DFT results

compound & space group & system & theory & work function [eV] \\
\hline
MnNi3Ge2(10-14) surface & P6_3/mmc, No. 194 & - & r²SCAN & 4.61 \\
MnFeGa(001) surface & Pnma, No. 62 & - & r²SCAN & 4.17 \\
Y5Ge3(10-11) surface & P6_3/mcm, No. 193 & - & r²SCAN & 3.09 \\
V-phase Sc2AlSi2(201) surface & - & - & r²SCAN & 4.04 \\
ScFe6Ga6 & Immm & (011) surface & r²SCAN & 4.22 \\
D03 Fe3Ga(110) surface & Fm-3m, No. 225 & - & r²SCAN & 4.73 \\
ZnSc3N2(10-10) surface & P6_3/mmc, No. 194 & - & r²SCAN & 2.96 \\
EuOsSi2(011) surface & P2_1/m, No. 11 & - & r²SCAN & 3.12 \\
Li2Cu3(001) surface & P-1, No. 2 & - & r²SCAN & 3.28 \\
Sc3Ga4(105) surface & Immm, No. 71 & - & PBEsol & 3.90 \\